r2SCAN+rVV10 gives the band of the O-H stretch of weakly hydrogen-bonded OH bonded to Si (the higher in wavenumber of 2 such; 2 modes per cell) at the reacting site before the step O-H* + SiH2I2 → O-SiH2I* + HI on α-cristobalite SiO2(101) surface with 4.9 single silanol groups per nm² (1.6 nm² supercell) (remark: such values missed their lab check in r2SCAN+rVV10) an intensity-weighted centroid of the harmonic frequencies of 3773 cm^-1 and a harmonic frequency with H replaced by D of 2747 cm^-1.